Simulation summary

crystal  symmetry  theory  result
Rb1 Sb1 Sr1  #62  r2SCAN+rVV10  Sr quadrupolar coupling constant CQ (absolute value) 17.1 MHz; position of the highest-frequency peak in the strontium NQR spectrum 2.81 MHz; Vzz at the Sb nucleus 2.20 ×10²¹ V/m²; EFG asymmetry parameter η at the Sb site 0.13; Sb quadrupolar coupling constant CQ (absolute value) 28.9 MHz; position of the highest-frequency peak in the antimony NQR spectrum 8.65 MHz
Cu1 Ir1 Mg2  #123  r²SCAN  number of 5d electrons per iridium atom in filled states 8.7; DOS-weighted average of E − EF over occupied Ir 5d states -2.32 eV; number of 3d electrons per copper atom in filled states 9.8; DOS-weighted average of E − EF over occupied Cu 3d states -3.20 eV
Cd2 I7 Tl3  #55  r2SCAN+rVV10  electron density-of-states effective mass 0.29 m_0; effective conduction band density of states (300 K) 4e+18 cm⁻³; energy separation between the two lowest conduction bands 0.73 eV; mh* 0.90 m_0; valence band DOS mass 1.5 m_0; effective valence band density of states (300 K) 4.8e+19 cm⁻³
K2LiTmCl6  P21/c  r2SCAN+rVV10  energy offset between the first and second valence bands 0.00 eV